Calculated properties

1. rhombohedral ScAgSe2 [R-3m]: r²SCAN+rVV10 lowest Γ-point optical vibrational wavenumber 55 cm⁻¹, wavenumber of the highest vibrational mode at the Brillouin zone center with TO–LO splitting 286 cm⁻¹
2. triclinic TaHg2OF4 [P-1]: r²SCAN+rVV10 with independent particles and HSE06's gap, at long wavelengths Δn(ω→0) in the IPA 1.072, static refractive index in the independent-particle approximation 2.32
3. monoclinic InPb2AgS4 [C2/m]: r²SCAN+rVV10 calculated density 6.94 g/cm^3, E_compound − E_competing phases 31 meV atom⁻¹, energy of cohesion 3.62 eV per atom
4. tetragonal BiHf3 [I4/mmm]: r2SCAN magnetic moment 0.1 μ_B/atom
5. orthorhombic SnAg2Tl2Te4 [C222]: r²SCAN+rVV10 magnetic moment 0.0 μ_B/atom
6. rhombohedral CaSb2S4 [R-3m]: r2SCAN electron effective mass in the lightest direction 0.23 m_0, largest principal value of the conduction-band effective mass tensor 18.54 m_0, electron DOS mass 0.63 m_0, interband spacing to the next-higher band at the electron band edge 0.36 eV, minimum interband spacing to the next-higher band over near-edge electron states 0.26 eV, hole effective mass in the lightest direction 0.81 m_0
7. ScNi2B2C [I4/mmm]: r2SCAN lowest optic-mode frequency ω_opt,min 149 cm⁻¹, highest zone-centre vibrational wavenumber excluding the longitudinal-optical (LO) shift 1339 cm⁻¹, phonon ω_rms 498 cm⁻¹
8. cubic ThTe [Pm-3m]: r²SCAN+rVV10 formation energy -1.3 eV per atom
9. 3R-Ta2CS2 [R-3m]: r²SCAN+rVV10 volume per atom 16 Å^3/atom
10. hexagonal Mg3CaB4 [P-6m2]: PBEsol calculated density 2.40 g/cm^3, DOS(EF) 0.32 per eV per atom
11. orthorhombic MoScB4 [Cmmm]: LDA attenuation length at a wavelength of 30.4 nm from time-dependent DFT 9.0 nm, attenuation length at a wavelength of 58.4 nm from time-dependent DFT 9.3 nm, R(30.4 nm) from TDDFT 3.22 %, R(58.4 nm) from TDDFT 25.6 %
12. Heusler Ru2MnGa [Fm-3m]: r2SCAN calculated density 10.25 g/cm^3, E_compound − E_competing phases -73 meV atom⁻¹, energy of cohesion 5.00 eV per atom, DOS(EF) 0.43 per eV per atom
13. rhombohedral AgPdH2 [R-3m]: PBEsol volume per atom 10 Å^3/atom
14. tetragonal TaLaF8 [P-42m]: r2SCAN magnetic moment 0.0 μ_B/atom
15. tetragonal KCl3 [P4/mmm]: r²SCAN+rVV10 magnetic moment 0.0 μ_B/atom
16. rhombohedral TlNaO [R3m]: r²SCAN+rVV10 formation energy -1.1 eV per atom
17. orthorhombic VCs2OF5 [Imm2]: r²SCAN+rVV10 calculated density 3.30 g/cm^3, E_compound − E_competing phases 72 meV atom⁻¹, energy of cohesion 4.58 eV per atom
18. orthorhombic PtCs2P2 [Cmcm], temperature: 300: Boltzmann equation in PET-MAD, on a structure that the potential relaxed and DFT didn't average lattice thermal conductivity at room temperature from the Boltzmann transport equation with a machine-learned potential 0.51 W/m·K, MLIP-BTE lattice thermal conductivity κL in the best-conducting direction at room temperature 0.60 W/m·K, smallest eigenvalue of κ_lat (ML potential, phonon BTE, T = 300 K) 0.37 W/m·K, anisotropy factor κ_lat(max)/κ_lat(min) at room temperature from the BTE with MLIP force constants 1.61, average lattice thermal conductivity without isotope scattering at room temperature from the Boltzmann transport equation with a machine-learned interatomic potential 0.51 W/m·K, MLIP-BTE average phonon linewidth normalized by frequency at room temperature 6.3 %
19. NaZnFe2O4 [R-3m]: r2SCAN calculated density 5.39 g/cm^3, E_compound − E_competing phases 87 meV atom⁻¹, energy of cohesion 4.48 eV per atom, DOS(EF) 0.20 per eV per atom
20. SnTi2C MAX phase: r²SCAN, for the best-conducting or the mean polarisation first plasmon energy Ep (best-conducting or mean polarisation) 16.18 eV
21. KMgHF2 [P4mm]: the Bethe-Salpeter equation (on r²SCAN's bands) singlet–triplet exchange splitting of the lowest exciton 436.7 meV, BSE binding energy of the lowest singlet exciton 0.782 eV
22. tetragonal Ga3Au2Li3 [P-4m2]: PBEsol magnetic moment 0.0 μ_B/atom
23. cubic SnIrTa [F-43m]: r2SCAN magnetic moment 0.0 μ_B/atom
24. NaCaSb [P-62m]: r²SCAN+rVV10 ε(0) 17